We ran ωB97X-D3(BJ) on the initial complex formed between WOCl4 and SiHCl in the gas phase en route to the insertion product WO(SiHCl2)Cl3 (multiplicity = 1) and found that its interatomic distance R(W-Cl) for the bond cleaved during the reaction is 2.43 Å, its W-Cl Mayer bond order (bond broken by the reaction) is 0.65, its tungsten–silicon distance for the bond that the reaction forms is 3.19 Å, its W-Si Mayer bond order (bond formed by the reaction) is 0.18, its silicon–chlorine distance for the bond that the reaction forms is 2.39 Å and its Si-Cl Mayer bond order (bond formed by the reaction) is 0.57.
When the transition state for the gas-phase protolysis reaction WCl5 + HBr → WBrCl4 + HCl (doublet PES) is calculated with ωB97X-D3(BJ), the d(W–Cl) of the breaking bond is 2.49 Å, the Mayer bond order of the scissile tungsten–chlorine bond is 0.64, the d(H–Br) of the breaking bond is 1.65 Å, the Mayer bond order of the scissile hydrogen–bromine bond is 0.54, the forming W–Br bond length is 2.68 Å and the BO_Mayer(W–Br) of the forming bond is 0.56.